First-principles data

Q: What does SCAN+rVV10 give for the (001) surface of Sc2N [I41/amd] (9.5 Å film)?
A: The work function φ is 2.90 eV.

Q: What does r2SCAN meta-GGA give for trigonal LaCuGa [P31m]?
A: The mean density of states in a window of roughly ±0.4 eV centred on E$_{F}$ is 0.540 states/eV per atom.

Task: estimate the MACE-MPA-0 (machine-learned potential) result for silver substituting for palladium in cubic Pd$_{6}$Cu$_{2}$B [Fm$\bar{3}$m] (1 in 24).
Answer: substitutional energy 0.51 eV

Task: estimate the PET-OMAD-S (machine-learned potential) result for the (010) surface plane of monoclinic Nb$_{2}$Te$_{3}$ [C2/m] (7.3 Å film).
Answer: surface formation energy 0.87 J/m2

Task: estimate the r2SCAN meta-GGA result for neutral boron in an interstitial position in orthorhombic Hf$_{2}$WIrO$_{8}$ [Cmmm] (24-atom cell) (remark: doubtful).
Answer: total spin magnetic moment of the cell 1 μ_B and largest on-site spin moment 0.224 μ_B

Task: estimate the r2SCAN meta-GGA result for tetragonal Cr$_{2}$Co$_{5}$Ni [I4/mmm] (remark: doubtful).
Answer: average volume per atom 11.4 Å³ per atom

Q: What does PBEsol+DMFT give for the (010) surface plane of orthorhombic Fe$_{4}$Ni$_{5}$ [Immm] (4.4 Å film)?
A: The largest local d moment surviving at long times in the paramagnet is 2.722 μ_B and the largest instantaneous d-shell magnetic moment is 2.863 μ_B.

Task: estimate the LAK result for orthorhombic NaLiRa$_{2}$Ag$_{2}$As$_{4}$ [C222] (remark: doubtful: it includes the strain energy of another functional's geometry).
Answer: ΔE$_{f}$ -0.63 eV atom⁻¹